Calculated properties

- BaSrCuO3 (space group Imm2), +2% biaxial strain in the (001) plane: GGA-PBE atomic volume 16.9 Å³ per atom
- hexagonal HfMo3S8 (space group P-6m2): r2SCAN+rVV10 (remark: doubtful: it includes the strain energy of another functional's geometry) formation energy from the elements -1.14 eV per atom
- rhombohedral AgIn2 (space group R3m), at 0.5 GPa: GGA-PBE volume strain ε_V -1.150 %
- rhombohedral CdMgO4Zn2 (space group R3m): MACE-MPA-0+D3(BJ) (machine-learned potential) elastic stiffness constant C44 23.66 GPa, Hill-averaged Poisson ratio 0.376, isotropic aggregate V_P 5.503 km s⁻¹, speed of sound (shear waves, polycrystal) 2.453 km s⁻¹, elastic Debye temperature θ_D 349.6 K